cubic LiScRhAs (F-43m, no. 216) was studied in r²SCAN, where its E_form equals -0.9 eV per atom.